Formula; System; Functional; Remark; Switching barrier [meV per 8-atom cell]
2D NbOI₂ (monolayer, NbOI₂ prototype); at +4% strain along the halogen-bridged axis with the other axis held, uniform polarization reversal at fixed lattice; r²SCAN+rVV10; not checked against measurements; 9.79